Computed values

Task: estimate the r2SCAN+rVV10 result for an F atom (in C5HF6O2; bonded to C; one of 6 alike) of reacted hexafluoroacetylacetone (enol) (split into C5HF6O2 (on In and Zn) and H (on O)) on bare amorphous InGaZnO4 (coverage 0.86 per nm²) (remark: one small patch, and a learned potential made the glass; other products may be lower).
Answer: interatomic distance between bonded F and C atoms 1.35 Å and z coordinate relative to the highest non-hydrogen atom of the slab without adsorbate 1.8 Å

Task: estimate the r2SCAN+rVV10 result for an F atom (in C5H3F6O2; bonded to C; one of 6 alike) of reacted hexafluoroacetylacetone (enol) (turned into C5H3F6O2 (with H from the slab, on Si)) on Si(100)-(2×1), with one H on each dimer atom (coverage 0.85 per nm²) (remark: other products may be lower).
Answer: interatomic distance between bonded F and C atoms 1.34 Å and z coordinate relative to the highest non-hydrogen atom of the slab without adsorbate 4.8 Å